Sr2YF7 (P63/mmc) by r2SCAN → calculated direct band gap 6.50 eV
Co2Te3 (P-31c, No. 163) by r2SCAN+rVV10 → magnetic moment 0.00 Bohr magnetons per atom
antiperovskite Ca3SnO (Pm-3m), (110) surface by r2SCAN (remark: may be polar) → surface formation energy 1.41 J/m^2
Ni3InP5 (Pmn2_1, No. 31) by r2SCAN+rVV10 → volume 14.5 A^3/atom
Y3O4 (C2/m, No. 12) by r2SCAN+rVV10 → magnetic moment 0.00 Bohr magnetons per atom
CdFe2Te4 (I-4, No. 82) by r2SCAN+rVV10 → density 5.65 g/cm³, decomposition energy (negative if stable) 110 meV/atom, energy of cohesion 3.14 eV/atom
Y2ZrGeSe6 (P2/c, No. 13) by HSE06+D3 → volume 26.0 A^3/atom
Li2MnSiO4(O2) (P2_1/m, No. 11) by r2SCAN → ΔEf -2.16 eV/atom